DFT results

Q: What does LDA give for ordered ScZrSe1.5S1.5 in No. 6 (remark: doubtful: it includes the strain energy of another functional's geometry)?
A: The energy of mixing from ScZrSe3 and ScZrS3 in the P-6c2 structure is 2.612 meV/atom.